fluorine interstitial at the interface between In0.5Ga0.5As and the InP(001) substrate, at a coverage of 1.43 × 10¹⁴ atoms cm⁻²; HSE06; interfacial segregation energy relative to bulk InP: -0.20 eV; interfacial segregation energy relative to bulk In0.5Ga0.5As: -0.17 eV; partition energy in In0.5Ga0.5As relative to InP: -0.03 eV
Sn substituting for Ge or Si at the Ge/Si(001) heterointerface, at a coverage of 1.69 × 10¹⁴ atoms cm⁻²; r2SCAN; interfacial segregation energy (Si bulk reference): -0.06 eV; interfacial segregation energy (Ge bulk reference): -0.01 eV; impurity energy in bulk germanium relative to bulk silicon: -0.05 eV; change in the band-edge discontinuities (Ge side minus Si side): -0.01 eV
substitutional Al on the Si site at the type-B CoSi2/Si(111) interface, at a coverage of 1.95 × 10¹⁴ atoms cm⁻²; r2SCAN (remark: the contact is strongly strained; an idealized interface; this method failed its lab check); interfacial segregation energy (Si bulk reference): -1.44 eV; interfacial segregation energy relative to bulk CoSi2: -0.45 eV; partition energy in CoSi2 relative to Si: -0.99 eV
Ga in place of Si at the interface of Pt2Si(001) on Si(001), 1.69×10¹⁴ per cm²; HSE06 (remark: another sort of site lies lower; the contact is strongly strained; an idealized interface; the same calculation in r2SCAN failed its lab check); interfacial segregation energy (Si bulk reference): -0.94 eV; interfacial segregation energy relative to bulk Pt2Si: -0.60 eV; partition energy in Pt2Si relative to Si: -0.33 eV
Ti_Ni substitutional defect at the interface between NiGe(001) and Ge(001), at a coverage of 1.03 × 10¹⁴ atoms cm⁻²; r2SCAN (remark: the contact is strongly strained; an idealized interface; this method failed its lab check); interfacial segregation energy relative to bulk NiGe: -1.18 eV
interfacial Sn occupying an Ge-or-Si site in the CoSi2(001)/Si0.5Ge0.5(001) contact, at a coverage of 0.81 × 10¹⁴ atoms cm⁻²; r2SCAN (remark: the contact is strongly strained; an idealized interface; this method failed its lab check); interfacial segregation energy relative to bulk Si0.5Ge0.5: -0.03 eV; interfacial segregation energy relative to bulk CoSi2: -0.94 eV
Al- or Ga-site Ge at the Al0.25Ga0.75As-on-GaAs(001) interface, at a coverage of 1.56 × 10¹⁴ atoms cm⁻²; HSE06; interfacial segregation energy relative to bulk GaAs: -0.02 eV; interfacial segregation energy relative to bulk Al0.25Ga0.75As: -0.01 eV; partition energy in Al0.25Ga0.75As relative to GaAs: -0.02 eV
Ge in place of Ga at the interface of Pt(001) on GaAs(001), 1.56×10¹⁴ per cm²; HSE06 (remark: the reference site may not be converged; an idealized interface; the same calculation in r2SCAN failed its lab check on Si and Ge); interfacial segregation energy relative to bulk GaAs: -1.32 eV